{"compound": "Cs3Ag3Bi2", "space_group": "P-6m2", "method": "PET-OMAD-S (machine-learned potential)", "volume [A^3/atom]": 39}
{"compound": "HfSeO5", "space_group": "Pnma", "method": "SevenNet-l3i5 (machine-learned potential)", "minimum optical phonon frequency ω_min at the Γ point (imaginary modes negative) [cm⁻¹]": -57.74}